{"compound": "AlAs2GaIn6N6", "space_group": "Cm", "method": "vdW-DF-cx", "remark": "doubtful: it includes the strain energy of another functional's geometry", "mixing enthalpy with respect to Pm AlIn3N3As and Pm GaIn3N3As [meV/atom]": -0.227}